Simulation summary

DLPNO-CCSD(T)/CBS//B3LYP-D4 plus ωB97M-V/SMD solvation run on aqueous cleavage of the Si-C bond of Si(OH)3-C≡CH (a cluster model of a low-k film, as made or after a plasma) by acid hydrolysis with H3O⁺, 3 further explicit waters, etchant at 1 mol/L, associative path (remark: this method missed its lab check; probably too high, as the hydronium must stay beside the bond) finished: Gibbs energy of activation at 25 °C taken as the largest increase from the reactants or any preceding minimum = 161.9 kJ mol⁻¹, log10(k_Eyring/s⁻¹) per bond at 25 °C with 1 mol/L etchant = -15.6
r²SCAN-D4/SMD//B3LYP-D4 run on HO2⁻-mediated Ge–Ge bond oxidation of the Ge model cluster Ge(GeH3)2(OH)–GeH3 in water, 3 further explicit waters, etchant at 1 mol/L, one-step oxidation (remark: this method missed its lab check; ωB97M-V's barriers for Ge and SiGe are far above those from measured etch rates) finished: Gibbs energy of activation at 25 °C taken as the largest increase from the reactants or any preceding minimum = 39.2 kJ mol⁻¹, log10(k_Eyring/s⁻¹) per bond at 25 °C with 1 mol/L etchant = 5.9
r²SCAN-D4/SMD//B3LYP-D4 run on Ga-O bond cleavage by HF in aqueous solution in Ga(OH)2(H2O)-OIn(OH)2(H2O) (a cluster model for In, Ga, Zn or Sn oxides such as IGZO or ITO), 3 further explicit waters, etchant at 1 mol/L, a path on which the metal first binds the new group (remark: this method missed its lab check; the metal has fewer neighbors than in many solids, so may react far more easily than its film; the metal may hold too few waters; ωB97M-V's barriers on metals are below measured ones; forms with a further bridge, which can be much lower, were left out) finished: Gibbs energy of activation at 25 °C taken as the largest increase from the reactants or any preceding minimum = 29.9 kJ mol⁻¹, log10(k_Eyring/s⁻¹) per bond at 25 °C with 1 mol/L etchant = 7.6
ωB97M-V/C-PCM//B3LYP-D4 run on aqueous cleavage of the Si-O bond of Si(OCH3)2(CH2OC(O)(CH2CH2CH3))-OCH3 by OH⁻, 3 further explicit waters, etchant at 1 mol/L, associative path (remark: this method missed its lab check) finished: Gibbs energy of activation at 25 °C taken as the largest increase from the reactants or any preceding minimum = 60.8 kJ mol⁻¹, log10(k_Eyring/s⁻¹) per bond at 25 °C with 1 mol/L etchant = 2.1
ωB97M-V/C-PCM//B3LYP-D4 run on F⁻-induced Si–N bond scission in the SiCN model cluster Si(OH)3-NHCH3 in water, 3 further explicit waters, etchant at 1 mol/L, an alternative to the lowest path found, associative path (remark: this method missed its lab check; ωB97M-V's Si-N barriers are far below those from measured etch rates) finished: Gibbs energy of activation at 25 °C taken as the largest increase from the reactants or any preceding minimum = 57.4 kJ mol⁻¹
ωB97M-V/C-PCM//B3LYP-D4 run on Si-Cl scission by OH⁻ (aq., SiH2(SiH3)-Cl cluster for post-halogen-etch Si), 3 further explicit waters, etchant at 1 mol/L, direct path with no adduct (remark: this method missed its lab check; rough, as its top isn't a saddle) finished: Gibbs energy of activation at 25 °C taken as the largest increase from the reactants or any preceding minimum = 33.6 kJ mol⁻¹, log10(k_Eyring/s⁻¹) per bond at 25 °C with 1 mol/L etchant = 6.9
r²SCAN-D4/SMD//B3LYP-D4 run on the aqueous oxidation of the Si-Si bond of SiH2(SiH3)-SiH3 (a cluster model of silicon) by ClO⁻, 3 further explicit waters, etchant at 1 mol/L, an alternative to the lowest path found, one-step oxidation (remark: this method missed its lab check) finished: Gibbs energy of activation at 25 °C taken as the largest increase from the reactants or any preceding minimum = 39.8 kJ mol⁻¹
r²SCAN-D4/SMD//B3LYP-D4 run on Si-N bond scission by aqueous H3PO4 in Si(NH2)2(OH)-NHSiH3 (a model cluster for Si3N4), 3 further explicit waters, etchant at 1 mol/L, associative path (remark: this method missed its lab check; probably overstates the barrier, as another protonated group would leave first; ωB97M-V's Si-N barriers are far below those from measured etch rates) finished: activation free energy at 25 °C (largest rise from the reactants or any earlier minimum, on or off the pathway) = 46.3 kJ mol⁻¹, log10(k_Eyring/s⁻¹) per bond at 25 °C with 1 mol/L etchant = 4.7